DFT results

compound  case  functional  remark  result
(101)-oriented alpha-cristobalite SiO₂ with a silanol number of 4.9 OH/nm2 (all single silanols)  reaction O-SiI3* + H2O → O-SiI2(OH)* + HI (co-reactant's ligand exchange; following O-H* + SiI4 → O-SiI3* + HI; the grafted Si is bonded to one O of the surface), lateral cell size 1.63 nm²  HSE06-D3(BJ)//r²SCAN+rVV10 with a ωB97M-V cluster correction  not checked against measurements  E_ads before reaction (negative = bound) -0.72 eV; E(separated products) − E(separated reactants) -0.41 eV; E(adsorbed products before desorption) − E(separated reactants) -0.94 eV; desorption energy of the gas-phase product 0.52 eV
H-terminated Si(110) except at the reaction site  reaction PH3(g) → PH2* + H* (dissociative adsorption) at two top atoms that face each other across a trough (bare Si and bare Si), lateral cell area of 1.25 nm²  HSE06-D3(BJ)//r²SCAN+rVV10  not checked against measurements  reactant adsorption energy (negative if bound) -1.17 eV; ΔE_rxn from the separated reactants to the product -2.63 eV
fluorinated (010)-oriented beta-phase Ga₂O₃, fluorine areal density 11.6×10¹⁴ cm⁻²  ligand transfer F* + SiBr(CH3)3 → Br* + SiF(CH3)3, which hands Br to a top Ga atom (originally bonded to 3 F and 2 O), A = 1.37 nm² per surface cell  ωB97M-V//r²SCAN+rVV10  not checked against measurements; the surface is metastable, as it has a lower form  reactant adsorption energy before reaction (negative means binding) -1.05 eV; energy of reaction from the isolated reactants to the adsorbed products, without desorption -1.48 eV; ΔE (separated reactants → separated products, most stable surface structure found) -0.99 eV
H-terminated Ge(111) (one H per surface Ge atom)  etch step (*Ge)SiH3 + H2O(g) → *GeH + SiH3(OH)(g) (H2O breaking the last Si-Ge back bond), 1.25 nm² slab model  HSE06-D3(BJ)//r²SCAN+rVV10 with a ωB97M-V cluster correction  not checked against measurements  E_ads of the reactant (negative if bound) -0.13 eV; E(separated products) − E(separated reactants) -0.35 eV; ΔE_rxn from isolated reactants to adsorbed products (before desorption) -0.60 eV; desorption energy of the gas-phase product 0.26 eV
AlN(0001) covered with H  reaction N2H4(g) + H* → N2H3* + H2(g) (exchange with a surface group; the molecule's H atom bonds to the surface group's H atom, and the rest of the molecule stays on the surface) at a surface Al atom, 3/4 of top-layer atoms capped by H, 1.00 nm² supercell  RPBE//r²SCAN+rVV10  not checked against measurements; includes a rearrangement of the surface  E_ads before reaction (negative = bound) -2.37 eV
α-AlF₃(01-12) (CN = 5 site)  ligand transfer F* + BCl3 → Cl* + BFCl2, which hands Cl to a top Al atom (originally bonded to 5 F; already with 2 Cl in place of as many F), A = 1.92 nm² per surface cell  RPBE//r²SCAN+rVV10  not checked against measurements  reactant adsorption energy before reaction (negative means binding) 0.13 eV
fluorinated m-ZrO₂(-111) with 18.0 F/nm²  ligand transfer F* + Al(C2H5)3 → C2H5* + AlF(C2H5)2, which hands C2H5 to a top Zr atom (originally bonded to 5 F and 3 O), A = 1.33 nm² per surface cell  HSE06-D3(BJ)//r²SCAN+rVV10  not checked against measurements; the starting site has a lower form; the surface is metastable, as it has a lower form  reactant adsorption energy before reaction (negative means binding) -1.05 eV; E_rxn, isolated reactants to isolated products 0.01 eV; energy of reaction from the isolated reactants to the adsorbed products, without desorption -1.59 eV; product desorption energy 1.60 eV
hydroxylated monoclinic HfO2(001), with 7.6 bridging OH per nm²  reaction O-H* + Zr(NMe2)4 → O-Zr(NMe2)3* + HNMe2 (first ligand exchange), 1.06 nm² cell  r²SCAN+rVV10  not checked against measurements; crowded by its periodic images  E_ads before reaction (negative = bound) -2.52 eV
4H-SiC(0001) with a single hydrogen atom chemisorbed on each first-layer Si atom  etch step (*C)3Si• + SF6(g) → (*C)3SiF + SF5(g) (the dangling bond taking F from SF6), 0.98 nm² slab model  HSE06-D3(BJ)//r²SCAN+rVV10 with a ωB97M-V cluster correction  not checked against measurements; on the hexagonally stacked one of this polytype's two terraces  E_ads of the reactant (negative if bound) -0.14 eV; E(separated products) − E(separated reactants) -2.36 eV; ΔE_rxn from isolated reactants to adsorbed products (before desorption) -2.63 eV; desorption energy of the gas-phase product 0.27 eV
β-phase Si₃N₄ (10-10) surface functionalized with NH₂ at 4.5 groups/nm² and NH at 4.5 groups/nm²  etch step (*N)3SiF + H2O(g) → (*N)2SiF(OH) + *NH (H2O breaking the Si-N back bond), 1.32 nm² slab model  RPBE//r²SCAN+rVV10  not checked against measurements  E_ads of the reactant (negative if bound) -0.31 eV; reaction energy from separated reactants to product at the most favorable site found 0.10 eV
fluorinated α-Al2O3(0001), with 10.2 F per nm²  ligand transfer F* + SiBr4 → Br* + SiFBr3, which hands Br to a top Al atom (originally bonded to 2 O and 2 F), 1.37 nm² cell  rev-vdW-DF2//r²SCAN+rVV10  not checked against measurements; the starting site has a lower form  reactant adsorption energy before reaction (negative means binding) -0.26 eV; E_rxn, isolated reactants to isolated products -0.28 eV; energy of reaction from the isolated reactants to the adsorbed products, without desorption -0.66 eV; product desorption energy 0.38 eV
H-covered Ge(001)-2×1  reaction SnH4(g) + H* → SnH3* + H2(g) (exchange with a surface group; the two bonds swap partners) at a surface Sn atom next to Ge, 2.56 nm² cell  ωB97M-V//r²SCAN+rVV10  not checked against measurements  reactant adsorption energy (negative if bound) -0.32 eV; energy of reaction between isolated reactants and isolated products -0.75 eV; energy of reaction from isolated reactants to adsorbed products, before any product desorbs -0.82 eV; desorption energy of the gaseous product 0.07 eV
bare InP(110)  etch step *In + *PH2 + HBr(g) → *In-Br + PH3(g) (HBr turning PH2 into PH3; once the site has reacted with 2 HBr), 1.47 nm² cell  rev-vdW-DF2//r²SCAN+rVV10  not checked against measurements; the reference surface relaxed to a lower form  reactant adsorption energy before reaction (negative means binding) -0.29 eV; E_rxn, isolated reactants to isolated products -0.59 eV; energy of reaction from the isolated reactants to the adsorbed products, without desorption -1.61 eV
H-terminated Si₀.₅Ge₀.₅(100)-(2×1) with one H per dimer atom  etch step (*Ge)2(*SiH)Ge• + Cl2(g) → (*Ge)2(*SiH)GeCl + Cl(g) (the dangling bond taking Cl from Cl2), 1.22 nm² slab model  HSE06-D3(BJ)//r²SCAN+rVV10 with a ωB97M-V cluster correction  not checked against measurements; one random arrangement of the alloy; without the halogen atom's spin-orbit coupling  E_ads of the reactant (negative if bound) -0.29 eV
diamond(111), with one H on each top C atom  etch step (*C)3CH + Cl(g) → (*C)3C• + HCl(g) (Cl• taking H), 0.88 nm² cell  r²SCAN+rVV10  not checked against measurements; the gas has taken charge in one state, which semilocal DFT tends to put too low; without the halogen atom's spin-orbit coupling  reactant adsorption energy before reaction (negative means binding) -1.23 eV
uncovered In₀.₅Ga₀.₅As (110) crystal face  etch step CHF3(g) → CHF2 (on 1 As) + F (on 1 Ga) (CHF3 breaking its C-F bond), 1.46 nm² slab model  HSE06-D3(BJ)//r²SCAN+rVV10  not checked against measurements; the alloy is an ordered stand-in  E_ads of the reactant (negative if bound) -0.28 eV; reaction energy ΔE_r (product relative to isolated reactants) -0.59 eV
MgO(100) at zero adsorbate coverage  ligand transfer O* + PCl3 → O-PCl2* + Cl*, which hands Cl to a top Mg atom (originally bonded to 5 O), A = 1.41 nm² per surface cell  rev-vdW-DF2//r²SCAN+rVV10  not checked against measurements  reactant adsorption energy before reaction (negative means binding) -1.36 eV; ΔE from the separated reactants to the product -0.80 eV
hydroxylated hexagonal La2O3(0001), with 10.0 OH per nm²  reaction O-TiCl3* + H2O → O-TiCl2(OH)* + HCl (co-reactant's ligand exchange; following O-H* + TiCl4 → O-TiCl3* + HCl; the grafted Ti is bonded to one O and two OH of the surface), 1.20 nm² cell  HSE06-D3(BJ)//r²SCAN+rVV10  not checked against measurements  reactant adsorption energy (negative if bound) -0.97 eV; energy of reaction between isolated reactants and isolated products 0.63 eV; energy of reaction from isolated reactants to adsorbed products, before any product desorbs -0.01 eV; desorption energy of the gaseous product 0.63 eV
pristine bixbyite In₂O₃(111) surface  ligand transfer O* + SOBr2 → O-SOBr* + Br*, which hands Br to a top In atom (originally bonded to 5 O), A = 1.78 nm² per surface cell  r²SCAN+rVV10  not checked against measurements  reactant adsorption energy before reaction (negative means binding) -1.15 eV; ΔE from the separated reactants to the product -1.70 eV
glassy HfF₄  ligand transfer F* + HCOOH → HCOO* + HF, which hands HCOO to a top Hf atom (originally bonded to 6 F), A = 1.39 nm² per surface cell  rev-vdW-DF2//r²SCAN+rVV10  not checked against measurements; one site of one small amorphous model  reactant adsorption energy before reaction (negative means binding) -1.38 eV; E_rxn, isolated reactants to isolated products -0.13 eV; energy of reaction from the isolated reactants to the adsorbed products, without desorption -0.42 eV; product desorption energy 0.29 eV; ΔE (separated reactants → separated products, most stable surface structure found) -0.23 eV
InN(0001) surface with spectator H adatoms away from the reaction site  reaction SiH2(g) + NH2* → NH(SiH3)* (insertion in a surface bond) at a surface In atom, θ_H = 0.75 ML, neighbouring In site occupied by H, cell area 1.30 nm²  rev-vdW-DF2//r²SCAN+rVV10  not checked against measurements; a structure isn't fully relaxed; the surface rearranged as it relaxed  reactant adsorption energy (negative if bound) -3.51 eV; ΔE_rxn from the separated reactants to the product -2.76 eV